Simulation summary

* InGaZnO₄ (amorphous, low density, 5.53 g/cm³), O atom (bonded to 1 Ga and 2 Zn at 1.81 to 1.93 Å), pristine structure from quench run 8: DFT-r2SCAN (remark: such values missed their lab check; a learned potential made the glass) ¹⁷O quadrupolar coupling constant C_Q 4.35 MHz, quadrupolar asymmetry 0.78
* gas-phase reaction TaF5 + H2S → TaF4(SH) + HF: r²SCAN-D4//PBE0-D3(BJ) (remark: not checked against measurements; the saddle lies below the separated products; the barrier from the reactants' complex may be much higher) one-step enthalpic barrier at 298 K, measured from the isolated reactants 24.5 kJ/mol
* CHCHCH on the mixed nickel/silicon-terminated NiSi (111) surface: r²SCAN+rVV10//rev-vdW-DF2 (remark: the same calculation in rev-vdW-DF2 missed its lab check) formation energy ΔE_f with respect to gaseous CH₄ and H₂ 2.62 eV
* LaCl₃ in its bulk form in P63/m, etch reaction LaCl3(s) + 3 Hhfac(g) → La(hfac)3(g) + 3 HCl(g): HSE06-D3(BJ)//r²SCAN+rVV10 (remark: only r2SCAN+rVV10 has a lab check's verdict) overall ΔE per removed atom 2.38 eV
* amorphous 2:1:3 indium-gallium-zinc oxide, O atom (bonded to 2 In and 1 Zn; 3.03 Å from the defect) at an O vacancy holding two H (charge +2; as one H on metal and a hydroxyl; the missing O was bonded to 1 In and 2 Zn; nearest metals Zn at 1.9 Å, In at 2.2 Å, Zn at 2.4 Å, In at 3.1 Å and Zn at 3.6 Å): HSE06 on r²SCAN geometries (remark: such values missed their lab check; a learned potential made the glass) ¹⁷O quadrupolar coupling constant C_Q 6.11 MHz
* a-Si₃N₄ with 4.3 NH₂/nm² and 4.3 NH/nm², reaction N-H* + WF6 → N-WF5* + HF, in-plane cell area 1.16 nm², pressure of the gas 10 Pa: transition-state theory on HSE06-D3(BJ)//r²SCAN+rVV10 (remark: r2SCAN+rVV10 missed its lab check on sticking probabilities; its edge-sharing tetrahedra may be unusually reactive; one patch of a glass that a learned potential made; the saddle may be that of another motion; the slab has a lower form) base-10 logarithm of the reverse rate coefficient in s⁻¹ at 250 °C 12.3, base-10 logarithm of the reactive sticking coefficient, 250 °C 0.0
* amorphous ternary oxide containing indium and gallium in a mole ratio of 1 to 1, In atom (bonded to 4 O at 2.00 to 2.14 Å), pristine structure from quench run 4: HSE06 on r²SCAN geometries (remark: such values missed their lab check, which had only other elements; a learned potential made the glass; the sign means little, as η is near 1) QCC C_Q for In-115 -342 MHz
* indium(III) phosphide in F4̄3m, cubic, intrinsic stacking fault (ISF) on (111), 2% in-plane biaxial tension (strain): HSE06 on r²SCAN geometries electron potential-energy step across the fault, towards the cation face 0.057 eV
* bixbyite indium sesquioxide, Ga_In, In position of site symmetry S₆, charge state 0, defect density 1E20/cm³: PBEsol (partly with r²SCAN force constants) + T-matrix and Boltzmann transport (remark: the same calculation in r2SCAN missed its lab check) mean defect scattering rate of 0.5 THz phonons 0.0050 ns⁻¹, mean defect scattering rate of 1 THz phonons 0.084 ns⁻¹, mean defect scattering rate of 1.5 THz phonons 0.48 ns⁻¹, mean defect scattering rate of 2 THz phonons 1.8 ns⁻¹, mean defect scattering rate of 3 THz phonons 17 ns⁻¹, mean defect scattering rate of 4 THz phonons 23 ns⁻¹
* gas-phase reaction MnCp2 + HF → MnCpF + CpH: transition-state theory on CCSD(T)//PBE0-D3(BJ) (remark: not checked against measurements; a ground state's spin is unsure; the reactants first form a complex; the barrier from the reactants' complex may be much higher) base-10 logarithm of the per-molecule reaction rate in s⁻¹ at 200 °C and p(co-reactant) = 100 Pa 1.5, base-10 logarithm of the per-molecule reaction rate in s⁻¹ at 300 °C and p(co-reactant) = 100 Pa 1.7, base-10 logarithm of the per-molecule reaction rate in s⁻¹ at 400 °C and p(co-reactant) = 100 Pa 1.8
* the aqueous cleavage of the Si-Si bond of Si(SiH3)F2-SiH3 (a cluster model of silicon) by HF, 2 further explicit waters, etchant at 1 mol/L, associative path: ωB97M-V/SMD//B3LYP-D4 (remark: this method missed its lab check) ΔG(separated reactants → reactant complex) at 25 °C 23.9 kJ/mol, Gibbs free energy of the first transition state (Si-F bond formation and H transfer) relative to the separated reactants at 25 °C 29.8 kJ/mol, ΔG of the adduct intermediate with respect to the separate reactants at 25 °C 26.9 kJ/mol, Gibbs energy ΔG of the second TS (silicon–silicon bond cleavage and hydrogen transfer) relative to the separate reactants at 25 °C 89.2 kJ/mol, Gibbs free energy of the product complex relative to the separated reactants at 25 °C -103.4 kJ/mol
* Ag on Sn's site in free-standing monolayer SnO: r²SCAN+rVV10 (remark: such values missed their lab check) (0/+1) defect level above the top of the valence band 0.00 eV, donor ionization energy (0/+1) 3.41 eV, ε(+1/0) vs. vacuum -5.85 eV, acceptor ionization energy (−1/0) 0.73 eV, (−1/0) defect level below the bottom of the conduction band 2.69 eV, ε(0/-1) vs. vacuum -5.12 eV